β-SiC, N_i, 3C, q = -1, C1 defect symmetry | r2SCAN | length of the defect's N-C bond 1.426 Å | net μ_spin 0 μ_B